First-principles data

t-phase Hf<sub>0.5</sub>Zr<sub>0.5</sub>O<sub>2</sub> (space group P42/nmc) with 3.12 cation% Sr and 6.25 cation% Ta, stress-free, one quasi-random Zr15Hf14Ta2SrO64 cell / r2SCAN+rVV10 (remark: the tetragonal cell is distorted, and is tetragonal only on average) / mean Born effective charge on Ta atoms: 6.29 e / mean Born effective charge on Hf atoms: 5.32 e / mean Born effective charge on Zr atoms: 5.39 e / mean Born effective charge on Sr atoms: 2.58 e / mean Born effective charge on O atoms: -2.66 e